r2SCAN ΔSCF on r2SCAN+rVV10 geometries run on hydroxyl-terminated wurtzite ZnO(0001) with bridging OH at a surface density of 5.6 nm⁻², surface Zn atom (bonded to 3 O, and to O of the adsorbate; 1.2 Å below the adsorbate-free surface's top heavy atom) beside the adsorbed product of the step O-SnCl3* + H2O → O-SnCl2(OH)* + HCl (earlier: SnCl4 binds at O-H and loses Cl as HCl), coverage 0.92 per nm² (remark: its lab check passed, but had no case like this; the slab has an unscreened polarization field; the product may have lower forms) finished: screening component of the substrate-referenced zinc 2p3/2 binding-energy shift = 0.20 eV